First-principles data

r2SCAN+rVV10 gives a surface W atom (bonded to 10 W, and to O and C of the adsorbate; 0.1 Å above the adsorbate-free surface's top heavy atom; one of 3 alike) beside the adsorbed product of the step Ni(CO)4 → Ni(CO)3* + CO* on clean (110) surface of tungsten (adsorption density 0.88 nm⁻²) (remark: the product may have lower forms) a W-W bond length (min) of 2.72 Å, a largest bond length d(W–W) of 3.18 Å, a tungsten–oxygen bond distance to the adsorbate of 2.23 Å and a tungsten–carbon bond distance to the adsorbate of 2.30 Å.